Computed values

When Pt7In3 (space group C2/m) is calculated with r2SCAN-L, the DOS near E_F (about ±0.2 eV) is 0.525 states/eV per atom.
We ran hybrid DFT (HSE06) on Ba2Pt3CuSn4 (space group P-4m2) (pressurized to 0.5 GPa) and found that its DOS near E_F (about ±0.2 eV) is 0.413 states/eV per atom.